{"formula": "PbHgSeTe", "sg": "R3m", "xc": "PBE", "E_f [eV/atom]": -0.25}
{"formula": "NaCuBr2", "sg": "P4/mmm", "xc": "LDA", "E_f [eV/atom]": -1.06}
{"formula": "PtCu3Al6", "sg": "Pm", "xc": "LDA", "remark": "doubtful: it includes the strain energy of another functional's geometry", "E_f [eV/atom]": -0.40}
{"formula": "LiNbO3 (lithium niobate)", "sg": "C2/m", "xc": "PBEsol", "E_f [eV/atom]": -2.61, "experiment": "LiNbO3 (R3c): formation enthalpy = -1338 kJ/mol"}